Simulation summary

bare a-Al₂O₃ surface, surface Al atom (bonded to 3 O, and to S of the adsorbate; 0.2 Å below the adsorbate-free surface's top heavy atom) beside intact adsorbed H2S, 0.90 nm⁻² coverage / PBEsol ΔSCF on r²SCAN+rVV10 geometries (remark: its lab check passed, but had no case like this; one small patch, and a learned potential made the glass; at best metastable, as a reacted form is lower) / XPS chemical shift of Al 2p3/2 from the substrate component: -0.48 eV
bare (10-10) face of AlN, surface Al atom (bonded to 3 N, and to C of the adsorbate; 0.1 Å above the adsorbate-free surface's top heavy atom) beside intact adsorbed C2H4, 1.08 nm⁻² coverage / PBEsol ΔSCF on r²SCAN+rVV10 geometries (remark: its lab check passed, but had no case like this) / XPS chemical shift of Al 2p3/2 from the substrate component: 0.07 eV